Calculated properties

Compound & Symmetry & Method & Remark & Θ_D (elastic) [K] \\
\hline
monoclinic Al2 In1 N4 Sc1 & C2/m, monoclinic & HISS & - & 826.3 \\
AgInSTe & I212121 & SevenNet-0 (machine-learned potential) & - & 144.1 \\
monoclinic Nb1 Pt1 & P2/m, monoclinic & DFT-PBEsol & - & 378.2 \\
rhombohedral Ba1 Cd1 O6 Se2 & R-3, rhombohedral & DFT-PBEsol & - & 269.7 \\
monoclinic Br1 Cl1 P2 Sr4 & P2/m, monoclinic & DFT-PBEsol & - & 251.6 \\
Ba2MgBi2 & Cmc21 & DFT-PBEsol & - & 156.6 \\
tetragonal Ir1 Pt2 Sn1 & P4/mmm, tetragonal & hybrid DFT (HSE06) & - & 313.9 \\
tetragonal Cd1 Pb4 S5 & I4, tetragonal & DFT-PBEsol & - & 216.9 \\
rhombohedral Ba1 Mg2 Pt1 & R3m, rhombohedral & DFT-PBEsol & - & 158.9 \\
monoclinic Br6 Hg1 Pd1 Tl2 & C2/m, monoclinic & DFT-PBEsol & - & 102.2 \\
orthorhombic Au1 K2 P1 & Cmcm, orthorhombic & DFT-PBEsol & - & 174.3 \\
hexagonal Au3 Nb1 V3 & P6mm, hexagonal & PET-OMat-S (machine-learned potential) & not the ground state & 280.0 \\
arsenopyrite-type RuSbS & - & DFT-PBEsol & - & 440.9 \\
CsRbV2N4 & F-43m & PBEsol+SOC & - & 389.2 \\
monoclinic As2 Cd2 Ge2 P1 Sb1 & C2, monoclinic & SevenNet-l3i5 (machine-learned potential) & - & 197.0 \\
tetragonal Be2 S4 Se1 Zn3 & I-4m2, tetragonal & DFT-PBEsol & - & 416.8 \\